Calculated properties

At the DFT-r2SCAN level, Ni$_2$Fe$_2$Co$_2$Pd (space group Pm) shows an electronic density of states near the Fermi level (within about 0.4 eV) of 0.891 states/eV per atom, a spin polarisation near the Fermi level of -70.67 % and a largest on-site spin moment of 2.889 Bohr magnetons.
According to HISS+SOC, a (010) film of ScAlO$_3$ (scandium aluminate) (thickness t ≈ 8 Å (ordered-cell indices), Y substitution at the outermost Sc sites) has a valence band maximum below the vacuum level of 6.3 eV.
According to WC, the (010) facet of ordered Mg$_{0.5}$Hg$_{0.5}$S (space group Cm) (9.4 Å slab) (remark: doubtful: it includes the strain energy of another functional's geometry) has a surface energy of 0.5 J/m².
At the MS-B86bl level, an O$_\text{As}$ center (site 2 of 3) in In$_6$PAs$_5$ (space group R3) (1 out of 20) (remark: doubtful) shows a net spin magnetization integrated over the cell of 0.500 Bohr magnetons and a largest on-site spin moment of 0.030 Bohr magnetons.